With MS2, we obtain for a sheet of CoI2 (on the lattice of CdI2) an electron affinity (EA) of 4.98 eV.
With rev-vdW-DF2, we obtain for a sheet of arsenic triselenide (under an in-plane biaxial strain of +2.4%) an electron affinity (EA) of 4.95 eV.
Calculations on a sheet of BiSbTe3 (+2% uniaxial strain along the shortest lattice vector) with DFT (PBEsol) yield an electron affinity (EA) of 4.50 eV.
With rSCAN, we obtain for a sheet of Ge2SSe3 (remark: doubtful) an electron affinity (EA) of 5.92 eV.
With HSE06 hybrid DFT, we obtain for a sheet of SnMgSSe (+2.25% biaxial strain in its plane) (remark: doubtful) an electron affinity (EA) of 4.26 eV.
With DFT-LDA, we obtain for a sheet of Ga4TeSeS2 (remark: doubtful) an electron affinity (EA) of 4.20 eV.
Calculations on a sheet of zirconium triselenide (under an in-plane biaxial strain of +4.8%) with r2SCAN meta-GGA yield an electron affinity (EA) of 4.49 eV.
Calculations on a sheet of yttrium iodide (with the lattice vectors of NpI3) with DFT (PBEsol) yield an electron affinity (EA) of 3.81 eV.